At the r2SCAN meta-GGA level, interstitial C atom at the asymmetric Σ75 interface joining (3 -4 0) and (2 -11 10) faces of fcc Cu grains, 52.2° misorientation (site at rank 2 of 70 in descending stability according to a machine-learned interatomic potential, solute atoms per area 1.04 nm⁻²) (remark: not checked against measurements) shows a solute segregation energy with respect to the most stable solute site in bulk Cu (negative for attraction) of -0.91 eV.